Computed values

crystal	space group	system	theory	quadrupole coupling eQVzz/h of ¹¹⁵In [MHz]	net spin on the atom (in its Voronoi cell) [electrons]
bixbyite In2O3	Ia-3	O self-interstitial adjacent to the O self-interstitial (O_i–O_i), charge +1, spin 1/2, about C1 symmetry, nucleus: In with 6 O at 2.08 to 2.23 Å, 3.13 Å from the atom with the most spin	DD-PBE0 on HSE06 geometries	153	0.001
InGaZnO4	P2/m	Li on Zn's site next to Si on Ga's site, Ga and Zn ordered in rows, charge +1, spin 1/2, about C1 symmetry, nucleus: In with 6 O at 2.15 to 2.25 Å, 3.11 Å from the atom with the most spin	DD-PBE0 on HSE06 geometries	200	-0.003